Computed values

HSEsol gives trigonal Hf2S6Zr (P-31m, No. 162) (remark: doubtful: it includes the strain energy of another functional's geometry) an alloy formation enthalpy from the P-3m1 parent compounds HfS2 and ZrS2 of 0.552 meV per atom.